Computed values

Calculations on Rb2SrSb4O12 (space group R-3) with r2SCAN+rVV10 yield a bulk modulus B_0 of 88 GPa.